{"compound": "CaAlPO", "space_group": "P63mc", "method": "mBJ", "hole mass (harmonic mean over directions) [m_e]": 0.502}
{"compound": "KLi2P", "space_group": "R3m", "method": "DFT-PBEsol", "remark": "doubtful", "hole mass (harmonic mean over directions) [m_e]": 0.587}